Computed values

Q: What does RPBE//r2SCAN+rVV10 give for the reaction Cl(g) → Cl(surface) on initially bare Ag(100), after adsorbing 18.1 Cl per nm² (1.33 nm² cell) (remark: r2SCAN+rVV10 missed its lab check; a rebuilt layer, which a real surface needn't reach)?
A: The mean ΔE_rxn from zero up to this coverage is -2.28 eV.

Q: What does r2SCAN+rVV10 give for wurtzite Al0.75Sc0.25N with Zn on 8.33% of the cation sites and Ti on 8.33% of the cation sites (stress-free, one quasi-random Al28Sc12Ti4Zn4N48 cell)?
A: The ε⊥(0) relative to c at fixed strain is 10.07 and the ε33^S (static) is 14.07.

Task: estimate the ωB97M-V without VV10//ωB97X-D3(BJ) result for gaseous ZnEt(CF3) (name: ethyl(trifluoromethyl)zinc) (remark: not checked against measurements).
Answer: orientationally averaged static electronic polarizability 9.73 Å^3

Q: What does r2SCAN on HSE06 geometries give for C replacing N adjacent to interstitial O in β-silicon nitride (space group P63/m) (charge +2, spin 1/2, on the N site with 3 Si at a mean 1.73 Å, about C1 symmetry, nucleus: C with 1 O at 1.38 Å, 1 N at 1.46 Å and 1 Si at 1.85 Å, part of the defect and with the most spin)?
A: The Voronoi atomic spin population ρ is 0.698 electrons.

Task: estimate the PBEsol ΔSCF on r2SCAN geometries result for Mg replacing Hf adjacent to N replacing O in ordered Hf0.5Zr0.5O2 (space group Pc) (polar orthorhombic phase, Hf and Zr in alternate (001) planes, charge +3, on the O site with 2 Hf at 2.04 to 2.13 Å and 1 Zr at 2.17 Å, atom: O with 1 N at 1.27 Å, 1 Mg at 2.16 Å and 1 Zr at 2.43 Å, 1.3 Å from the defect) (remark: such values missed their lab check; less sure, as charge may have moved towards the hole).
Answer: O 1s binding energy shift with respect to the corresponding site in the pristine bulk 3.98 eV and O 1s core-level binding energy shift relative to the average over O sites in the perfect crystal 3.75 eV

Task: estimate the optB88-vdW//rev-vdW-DF2 result for the decomposition of SiH3* into SiH2* and H* over Ni/Si-terminated NiSi(010) (lattice constants ordered b < a < c) (remark: not checked against measurements; a pose with a barely broken bond is lower).
Answer: surface reaction energy ΔE, each adsorbate in its own cell -0.67 eV

Q: What does LDA give for Hf0.5Zr0.5O2 in the antipolar orthorhombic phase, space group Pbca (No. 61) (lattice-matched to the polar phase's (111) plane under -1% biaxial strain, own minimum-energy orientation, cation disorder from a single Hf16Zr16O64 SQS) (remark: not checked against measurements)?
A: The ΔE vs. polar Pca21 film is -18.5 meV per formula unit.

Task: estimate the r2SCAN result for a Ga atom (with a share of the trapped electrons; neighbours O at 1.86, 1.95 and 1.98 Å; nearest metal Ga at 2.45 Å; 1.48 Å from the defect) at an O vacancy (charge 0; the missing O was bonded to 1 In and 2 Ga; nearest metals Ga at 1.4 Å, Ga at 1.5 Å, In at 2.3 Å, In at 3.3 Å and In at 3.7 Å) in melt-quenched amorphous InGaZnO4 (quench rate 270 K/ps) (remark: not checked against measurements; a learned potential made the glass; includes a lasting rearrangement of the glass; with the core hole its sign may differ).
Answer: Ga 1s XPS binding energy shift (initial-state approximation) referenced to the mean of all Ga sites in the defect-free film 0.49 eV and Ga 1s BE shift (initial state only, same atom, defective minus pristine) 0.78 eV

Q: What does binary-encounter-Bethe (BEB) theory on Hartree-Fock orbitals with an ωB97M-V threshold give for gaseous As(OMe) (name: methoxoarsenic) (remark: not checked against measurements)?
A: The electron-impact ionization rate constant (Maxwellian EEDF, Te = 2 eV) is 3.9e-16 m³/s, the electron-impact ionization rate constant (Maxwellian EEDF, Te = 3 eV) is 2.4e-15 m³/s, the electron-impact ionization rate constant (Maxwellian EEDF, Te = 5 eV) is 1.3e-14 m³/s and the electron-impact ionization rate constant (Maxwellian EEDF, Te = 10 eV) is 6e-14 m³/s.

Task: estimate the r2SCAN+rVV10 result for α-PbO2-type TiO2 with 2 Sc for Ti and 1 O vacancy in 12 formula units (lowest arrangement found, stress-free, space group P1) (remark: not checked against measurements; the α-PbO2-type cell's phonons weren't tested).
Answer: mean bond distance around Ti 1.923 Å, effective coordination number of Ti 5.2, mean bond distance around Sc 2.099 Å and effective coordination number of Sc 5.8

Q: What does HSE06 (partly with r2SCAN force constants) + T-matrix and Boltzmann transport give for As on B's site in BN (space group F-43m) (charge +1, 1 unpaired electron, no free-carrier scattering, 1e20 defects/cm³) (remark: the same calculation in r2SCAN missed its lab check on dopants that give free carriers; the defect's scattering is probably a little low; leaves out scattering by the defect's spin or reorientation; from a small supercell, whose images affect the defect strongly)?
A: The mode-averaged phonon-defect scattering rate at 3 THz with only the interatomic force constants (IFCs) perturbed is 0.14 ns⁻¹, the mode-averaged phonon-defect scattering rate at 4 THz with only the interatomic force constants (IFCs) perturbed is 0.48 ns⁻¹, the mode-averaged phonon-defect scattering rate at 6 THz with only the interatomic force constants (IFCs) perturbed is 2.8 ns⁻¹, the mode-averaged phonon-defect scattering rate at 8 THz with only the interatomic force constants (IFCs) perturbed is 12 ns⁻¹, the mode-averaged phonon-defect scattering rate at 12 THz with only the interatomic force constants (IFCs) perturbed is 98 ns⁻¹ and the mode-averaged phonon-defect scattering rate at 16 THz with only the interatomic force constants (IFCs) perturbed is 100 ns⁻¹.

Task: estimate the r2SCAN result for Mo on W's site in amorphous W2N (mean over sites) (remark: not checked against measurements; a learned potential made the glass; sites were chosen for an easy hop of the host's atom).
Answer: binding energy of the solute–V_W pair at neighbouring sites (positive = bound) 0.03 eV, barrier to jump into a neighbouring W vacancy 1.46 eV and vacancy-hop activation energy relative to W self-diffusion (migration barrier difference minus binding energy) -0.25 eV

Q: What does transition-state theory on r2SCAN+rVV10 give for H2 adsorbed on a full inhibitor layer of ethanethiol (bound by EtSH + OH* → C2H5S* + H2O; 4.5 per nm²) on amorphous Al2O3 film surface with an areal OH density of 7.2/nm² (A = 1.11 nm², P = 10 Pa) (remark: this method missed its lab check on layers' densities and losses; one patch of a glass that a learned potential made; the slab has a lower form)?
A: The log10(θ) at adsorption-desorption equilibrium for the intact molecule, 250 °C, reactions ignored is -8.0.

Task: estimate the r2SCAN result for an O atom (bonded to 1 Ga and 3 Zn; 3.86 Å from the defect) at an O vacancy holding two H (charge +2; as one H on metal and a hydroxyl; the missing O was bonded to 2 Ga and 1 Zn; nearest metals Ga at 1.8 Å, Ga at 1.9 Å, Zn at 2.3 Å, Zn at 2.7 Å and Zn at 3.6 Å) in amorphous Ga-Zn-O with Ga:Zn = 1:2 (remark: not checked against measurements; a learned potential made the glass; without the cell's charged background, about 0.2 eV higher per unit of positive charge; with the core hole its sign may differ).
Answer: O 1s XPS binding energy shift (initial-state approximation) referenced to the mean of all O sites in the defect-free film -0.31 eV and O 1s BE shift (initial state only, same atom, defective minus pristine) 0.13 eV

Q: What does r2SCAN give for face-centred cubic copper with a clean, flat (332) surface ((1×1) slab) (remark: not checked against measurements)?
A: The electron band-switching probability on reflection is 0.00.

Task: estimate the ωB97M-V//r2SCAN+rVV10 result for the reaction H* + H* → H2(g) (recombinative desorption) at two bonded surface atoms (Ga-H and N-H) on otherwise bare GaN(11-20) (1.14 nm² slab cell) (remark: not checked against measurements).
Answer: reaction energy including product desorption 1.29 eV, ΔE_rxn (adsorbed products, before desorption) 1.13 eV and E_des (product) 0.16 eV

Task: estimate the r2SCAN+rVV10 result for Ca-doped m-HfO2 (P21/c), 3.12 cat% Ca, with 1.56% compensating O vacancies (lattice-matched to the polar phase's (001) plane under -1% biaxial strain, own minimum-energy orientation, cation disorder from a single Hf31CaO63 SQS).
Answer: mass density ρ 10.109 g cm⁻³ and effective polar phonon frequency 354 1/cm

Task: estimate the HSE06 on r2SCAN geometries result for an O atom (bonded to 2 Ga and 1 Zn; to 1 Ga and 3 Zn without the defect; 1.63 Å from the defect) at an O vacancy (charge +2; the missing O was bonded to 1 In, 1 Ga and 1 Zn; nearest metals Zn at 1.7 Å, Ga at 2.0 Å, In at 2.3 Å, Ga at 2.6 Å and Ga at 2.8 Å) in amorphous In-Ga-Zn oxide (In:Ga:Zn = 1:3:2) (remark: such values missed their lab check; a learned potential made the glass).
Answer: ¹⁷O quadrupolar coupling constant C_Q 3.51 MHz

Q: What does PBEsol give for Re grown pseudomorphically on Pt(111) (remark: the same calculation in r2SCAN+rVV10 missed its lab check on wetting)?
A: The differential formation energy per atom of monolayer 1, unstrained bulk metal reference (wetting if negative) is 0.55 eV, the energy change per atom on transferring metal from its unstrained bulk to monolayer 2 is -0.38 eV, the energy change per atom on transferring metal from its unstrained bulk to monolayer 3 is 0.08 eV, the surface energy change Δγ at 1 ML, with the film metal referenced to its bulk is 1.32 J/m², the mean adatom binding energy in the first ML, gas-phase atom reference (positive = bound) is 8.24 eV and the energy per atom for the first ML to go subsurface, under the outermost substrate layer is -0.90 eV.

Q: What does scalar-relativistic r2SCAN give for an isolated pair of neutral Ga and Os atoms (lowest electronic state found, relative to the separate atoms) (remark: not checked against measurements)?
A: The interatomic potential energy U(r) at r = 0.8 Å is 463.3 eV and the interatomic potential energy U(r) at r = 0.9 Å is 279.2 eV.

Q: What does PBEsol on r2SCAN+rVV10 geometries give for a freestanding (110)-oriented monoclinic HfO2 (P21/c) thin film with a thickness of 8 cation layers (H2O adsorbed on both faces, 1 per 38 Å² on each) (remark: the same calculation in r2SCAN+rVV10 missed its lab check)?
A: The specific surface energy (mean of both faces, relative to the crystal and free H2O at 0 K) is 0.72 J/m² and the E_ads per H2O on the clean slab (negative if exothermic) is -1.904 eV.

Q: What does harmonic transition-state theory on RPBE//rev-vdW-DF2 give for the reaction Mo((CH3)3CN)2(N(CH3)2)2* + H* → Mo((CH3)3CN)2(N(CH3)2)* + HN(CH3)2* on Mo/N-terminated β-Mo2N(001) (remark: the program warned about an electronic state; the saddle is only one stage's, and another may be higher; DFT didn't follow the whole path)?
A: The log₁₀(k1/s⁻¹), forward step, per site with θ = 1 for each adsorbed reactant, T = 200 °C is -4.6, the log₁₀(k1/s⁻¹), forward step, per site with θ = 1 for each adsorbed reactant, T = 300 °C is -1.4, the log₁₀(k1/s⁻¹), forward step, per site with θ = 1 for each adsorbed reactant, T = 400 °C is 0.7 and the log10 of the backward rate constant in site⁻¹ s⁻¹ at 300 °C and unit coverages is -8.3.

Q: What does PBE0-D3(BJ)/SMD//B3LYP-D4 give for the aqueous cleavage of the Si-O bond of SiF2-O in the ring SiF2O(SiH2O)4 (a cluster model of SiO2) by H3PO4 (associative attack at 1 molar etchant, with 3 more water molecules included explicitly) (remark: this method missed its lab check)?
A: The ΔG‡ at 25 °C (maximum rise in G from the reactants or any prior minimum) is 49.8 kJ/mol and the base-10 logarithm of the per-bond Eyring rate in s⁻¹ at 25 °C and an etchant concentration of 1 mol L⁻¹ is 4.1.

Task: estimate the CCSD(T)//PBE0-D3(BJ) result for the gas-phase reaction HfCl3(NEtMe) → HfCl3(NHMe) + C2H4 (remark: not checked against measurements).
Answer: ΔH(298 K) of reaction 85.0 kJ/mol